DFT results

Q: What does GGA-PBEsol give for intermetallic Ta₈Pt(100) surface (I4/mmm) (19.2 Å film)?
A: The density of states within about 0.2 eV of the Fermi level is 0.866 states/eV per atom.

Q: What does PET-OMat-S (machine-learned potential) give for NaCu4S4 (P-3m1)?
A: The volume is 17.1 Å³ per atom.

Q: What does EAM (force field) give for MgZrPtAg (F-43m) (remark: without LO-TO splitting)?
A: The highest zone-center phonon frequency is 299 cm⁻¹.

Q: What does AM05 give for a Re_Nb center in Ba₃SrNb₂O₉ (barium strontium niobium oxide) (P-3m1) (25% Re)?
A: The net spin moment of the cell is 2 μB and the largest spin moment on one atom is 1.307 μB.

Task: estimate the HSE result for Co₂B (dicobalt boride) (I4/mcm).
Answer: net magnetic moment 0.99 μB per atom
In experiments on Co2B (I4/mcm), the saturation moment per atom is 0.507 μB (printed per 3d atom).

Q: What does GGA-PBEsol give for Mg2Rh3In (P4/mmm)?
A: The volume is 15.2 Å³ per atom.

Q: What does EAM (force field) give for intermetallic Ta₃W₂Mo₂ (P-1)?
A: The volume is 16.6 Å³ per atom.

Q: What does r²SCAN+D3(BJ) give for a sheet of CuO2 (R-3m) (2 layers)?
A: The calculated band gap is 0.00 eV.

Q: What does DFT-LDA give for a two-dimensional (2D) nanosheet of MgTe (magnesium telluride) (R-3m) (1 layer)?
A: The formation energy is -0.74 eV per atom.

Q: What does GGA-PBEsol give for intermetallic Ti₅NiGa₄(101) surface (P4/mmm) (11.0 Å film)?
A: The calculated band gap is 0.00 eV.

Task: estimate the MACE-MPA-0 (machine-learned potential) result for SrAg3Ga4 (P4/mmm) (remark: doubtful: it relaxed to a cell whose proportions differ from the given one's by over 8%).
Answer: volume 21.9 Å³ per atom

Task: estimate the r²SCAN result for a (110) film of GaN (about 8 Å thick, with Al for the outermost Ga).
Answer: calculated smallest direct gap 0.361 eV